DFT results

Formula  Case  Theory  Remark  Harmonic vibrational wavenumber ν̃ [1/cm]
amorphous SiO2 with 4.1 OH per nm²  band of the N-C stretch of CH2 bonded to C and N (mixed with the N-C stretch of CH3 bonded to N; one mode per cell) at the reacting site after the step (O)2Hf(NEtMe)2* + H2O → (O)2Hf(NEtMe)(OH)* + HNEtMe (earlier: Hf(NEtMe)4 binds at O-H and loses NEtMe as HNEtMe, then the grafted group loses NEtMe as HNEtMe to another O-H), 1.5 nm² cell  rev-vdW-DF2  such values missed their lab check in r2SCAN+rVV10; one small patch, and a learned potential made the glass; the product may have lower forms  1131